## an isolated pair of neutral B and Mo atoms, lowest electronic state found
scalar-relativistic r2SCAN results
highest occupied orbital energy (0.9 Å apart): -3.21 eV
highest occupied orbital energy (1 Å apart): -4.22 eV
highest occupied orbital energy (1.1 Å apart): -4.45 eV
highest occupied orbital energy (1.2 Å apart): -4.42 eV
highest occupied orbital energy (1.3 Å apart): -4.61 eV
highest occupied orbital energy (1.4 Å apart): -4.60 eV

## monoclinic As2Se3 [P21/c], substitutional N on the Se site (NSe), 4e position, CN = 2 (As), average neighbour distance 2.41 Å
HSE06 results
remark: not checked against measurements
highest stable charge: 1 e
lowest stable charge: -1 e

## the aqueous cleavage of the Ge-Si bond of Ge(GeH3)2(OH)-SiH3 (a cluster model of SiGe) by HF2⁻, 3 further explicit waters, etchant at 1 mol/L, an alternative to the lowest path found, associative path
ωB97M-V/C-PCM//B3LYP-D4 results
remark: this method missed its lab check; ωB97M-V's barriers for Ge and SiGe are far above those from measured etch rates
Gibbs energy barrier at 25 °C (largest rise from the reactants or any minimum reached first): 155.5 kJ/mol

## gaseous SrO, name: strontium monoxide
binary-encounter-Bethe (BEB) theory on Hartree-Fock orbitals with an ωB97M-V threshold results
remark: not checked against measurements
total electron-impact ionization cross section at 50 eV: 9.18 Å²
total electron-impact ionization cross section at 70 eV: 8.96 Å²
total electron-impact ionization cross section at 100 eV: 8.26 Å²
total electron-impact ionization cross section at 200 eV: 6.17 Å²
total electron-impact ionization cross section at 500 eV: 3.47 Å²
total electron-impact ionization cross section at 1000 eV: 2.06 Å²

## surface reaction Ti(CH3C(CH2)CH3)F3(ads) → TiF3(ads) + CH3C(CH2)CH3(ads) on Al-terminated γ-TiAl(110)
optB88-vdW//rev-vdW-DF2 results
remark: this method puts whole depositions too far uphill
reaction energy (each species adsorbed separately): 0.32 eV

## tricarbonyl(2,3-dimethylbutadiene)ruthenium adsorbed on amorphous HfO2 with 6.7 OH per nm², coverage 0.84 per nm², intact
rev-vdW-DF2//r2SCAN+rVV10 results
remark: not checked against measurements; one small patch, and a learned potential made the glass
adsorption energy (negative if bound): -0.86 eV

## an isolated pair of neutral Zn and Y atoms, lowest electronic state found, spin-unrestricted
scalar-relativistic r2SCAN results
remark: spin-contaminated, so the true ground state's may differ
net number of unpaired spins (2.8 Å apart): 1

## TiN [Fm-3m], Ru migration by the vacancy mechanism, on N's site, paired with a vacancy of N
HSE06 on r2SCAN geometries results
remark: not checked against measurements; a hybrid on so coarse a k-mesh is unreliable in a metal; activation energies built on it missed their lab check
migration barrier (in all three dimensions): 2.51 eV

## pristine Ru(0001), C atom (bonded to 2 H, C and S) of intact adsorbed HexSH, surface concentration Γ = 0.99 nm⁻²
RPBE ΔSCF on r2SCAN+rVV10 geometries results
remark: its lab check passed, but had no case like this; at best metastable, as a reacted form is lower
core-level C 1s binding energy (from the Fermi level, calibrated to one measured line): 284.92 eV

## NH2 adsorbed on bare NiAl(110), coverage 1.08 per nm², intact
r2SCAN+rVV10 results
net Bader charge on the adsorbate: -0.69 e
work function change on adsorption: -0.49 eV
magnitude of the adsorbate's Hirshfeld spin moment: 0.00 μB

## a (001) superlattice of rutile TiO2 and SnO2, 3 and 1 cation planes in turn, stress-free, space group Imma
r2SCAN+rVV10 results
remark: not checked against measurements
share of O in the valence band edge: 0.99
share of Ti in the conduction band edge: 0.82
share of O in the conduction band edge: 0.09
share of Sn in the conduction band edge: 0.09

## bare (110) face of RuAl, surface Ru atom (bonded to 6 Al and 4 Ru, and to N of the adsorbate; 0.1 Å above the adsorbate-free surface's top heavy atom) beside reacted NO (split into N (on Al and Ru) and O (on Al and Ru)), surface concentration Γ = 1.00 nm⁻²
PBEsol ΔSCF on r2SCAN+rVV10 geometries results
remark: its lab check passed, but had no case like this; other products may be lower
core-level Ru 3d5/2 binding-energy shift (relative to the substrate's own line): 0.77 eV

## amorphous Si3N4 with surface densities of 4.3 NH2 and 4.3 NH per nm², HfCl4 adsorbed on a full inhibitor layer of 2,2,6,6-tetramethyl-3,5-heptanedione (enol) (bound by Hthd + NH2* → C11H19O2* + NH3; 1.7 per nm²), 1.16 nm² of surface per supercell
transition-state theory on optB88-vdW//r2SCAN+rVV10 results
remark: not checked against measurements; one patch of a glass that a learned potential made; the slab has a lower form; with estimated vibrations
log10 of the rate constant of molecular desorption in s⁻¹ (150 °C): 11.2
log10 of the rate constant of molecular desorption in s⁻¹ (250 °C): 12.2
log10 of the rate constant of molecular desorption in s⁻¹ (350 °C): 12.9

## β-Ga2O3 [C2/m], As on O's site, on the O site with 3 Ga neighbours at a mean 1.87 Å, net spin 1 μB at charge +2 and 0 μB at charge +1, in a metastable form at charge +2
DD-r2SCAN + one-dimensional multiphonon theory with HSE06 coupling results
remark: one charge is never the lowest (negative U); from an extrapolated curve; other routes probably dominate; depends on where the coupling is taken; such values missed their lab check badly, and real capture can be far faster
direct multiphonon capture cross-section at 300 K (electron capture at charge +2): 1.2e-24 cm²

## neutral Sb atom interacting with a neutral Xe atom in vacuum, pair energy minus the sum of the isolated-atom energies, lowest state found
scalar-relativistic r2SCAN results
remark: not checked against measurements
interaction energy (2.4 Å apart): 2.767 eV
interaction energy (2.6 Å apart): 1.809 eV
interaction energy (2.8 Å apart): 1.295 eV
interaction energy (3 Å apart): 0.723 eV
interaction energy (3.25 Å apart): 0.338 eV
interaction energy (3.5 Å apart): 0.149 eV

## acid hydrolysis of the Ge–O bond in Ge(OH)3-OSi(OH)3 (a cluster model of SiGe oxide) with aqueous H3O⁺, 3 additional explicit H₂O, etchant at 1 mol L⁻¹, associative reaction path
r2SCAN-D4/SMD//B3LYP-D4 results
remark: this method missed its lab check; probably too high, as the hydronium must stay beside the bond
Gibbs energy of the reactant complex relative to the separated reactants (25 °C): 14.7 kJ/mol
Gibbs energy of the first intermediate relative to the separated reactants (adduct, 25 °C): 34.6 kJ/mol
Gibbs energy of the second intermediate relative to the separated reactants (adduct, 25 °C): 56.8 kJ/mol
Gibbs energy of the product complex relative to the separated reactants (25 °C): 30.2 kJ/mol